DFT results

r2SCAN meta-GGA gives monoclinic SrP2O6 [Cc, monoclinic] a net magnetization of 0.00 μ_B/atom.
BEEF-vdW gives hexagonal La2O3 [P-3m1, trigonal] a net magnetization of 0.00 μ_B/atom.
r2SCAN meta-GGA predicts that tetragonal KBeH3 [I4/mmm, tetragonal] has a net magnetization of 0.00 μ_B/atom.
r2SCAN+rVV10 predicts that K2CuCl3 [Pnma] has a net magnetization of 0.00 μ_B/atom.
r2SCAN meta-GGA predicts that monoclinic MnFeSc2O6 [Pc, monoclinic] has a net magnetization of 0.00 μ_B/atom.
HSE06 hybrid DFT predicts that orthorhombic K2NaInAs2 [Ibam, orthorhombic] has a net magnetization of 0.00 μ_B/atom.
DFT (PBE) predicts that cubic Sr2CrSbO6 has a net magnetization of 0.00 μ_B/atom.
HSE06 hybrid DFT predicts that Lu2BiO3F3 [Cm] has a net magnetization of 0.00 μ_B/atom.